Computed values

SiO2 (Cc), (010) surface, 8.8 Å film
functional: RPBE
remark: doubtful: it includes the strain energy of another functional's geometry
E_surf: 1.6 J m-2
lab value: SiO2 (phase not stated): mean surface energy = 0.287 J/m²

Ga₃Ge₂ (R3̄m), (101̄1) facet, slab thickness = 7.9 Å
functional: r2SCAN
remark: doubtful: it includes the strain energy of another functional's geometry
E_surf: 0.3 J m-2